First-principles data

We ran HSE06 hybrid DFT on the (11-20) surface of CsIBr2 (R-3m) (16.1 Å film) and found that its specific surface energy is 0.05 J m⁻².
When the LaYZn2In2 (11-20) surface (P-3m1) (4.6-Å-thick slab) is calculated with r2SCAN meta-GGA, the mean distance to the closest neighbouring atom is 2.861 Å, the slab thickness between the outermost nuclei is 2.716 Å and the min. internuclear distance is 2.750 Å.
We ran HSE06 hybrid DFT on the (100) face of HfTa$_2$Ge$_2$ (hafnium tantalum germanide) (P4/mbm, #127) (slab thickness = 3.5 Å) and found that its calculated band gap is 0.00 eV.
We ran HSE06 hybrid DFT on a substitutional Bi impurity at the W site (site 1 of 4) in ordered WSe$_{1.5}$Te$_{0.5}$ (Pmm2, #25) (1 out of 8) and found that its calculated energy separation between the highest filled and lowest empty states is 0.000 eV, its total spin magnetic moment of the cell is 1 μB and its largest atomic spin magnetic moment is 0.356 μB.
We ran PET-OMat-S (machine-learned potential) on YScIr6B (F-43m) and found that its average volume per atom is 15.1 Å³ per atom.
When a (11$\bar{2}$0)-cut slab of Ti-Au-Al compound TiAuAl (thickness ~9 Å, Cd replacing the outermost Al atoms) is calculated with HSE06 hybrid DFT, the DOS within ~0.2 eV of E$_F$ is 0.780 states/eV per atom.
When the (11$\bar{2}$0) face of ordered Cd$_{0.6}$Hg$_{0.2}$Zn$_{0.2}$S (R3m, #160) (slab thickness = 4.1 Å) is calculated with HSE06 hybrid DFT, the specific surface energy is 0.27 J m⁻².
When the (11$\bar{2}$0) face of TiVInC (titanium vanadium indium carbide) (P6$_3$mc, #186) (slab thickness = 6.1 Å) is calculated with GGA-PBEsol, the specific surface energy is 2.41 J m⁻².